First-principles data

Q: What does DFT-HSE06 give for NbCr3Al2C2 (P3m1, trigonal)?
A: The single-crystal elastic constant C33 is 350.3 GPa, the single-crystal elastic constant C44 is 169.4 GPa, the Poisson's ratio (Hill) is 0.217, the longitudinal sound velocity vl (polycrystalline) is 8.253 km/s, the isotropic aggregate VS is 4.960 km/s and the Debye temperature ΘD from the average sound velocity is 721.3 K.

Q: What does DFT-PBEsol give for ZnSnF6 (R-3)?
A: The single-crystal elastic constant C33 is 77.50 GPa, the single-crystal elastic constant C44 is 39.08 GPa, the Poisson's ratio (Hill) is 0.106, the longitudinal sound velocity vl (polycrystalline) is 3.505 km/s, the isotropic aggregate VS is 2.327 km/s and the Debye temperature ΘD from the average sound velocity is 317.9 K.